First-principles data

formula; space group; functional; bulk modulus B0 [GPa]
Al2GaBN4; Aem2, #39; PET-OMat-S (machine-learned potential); 216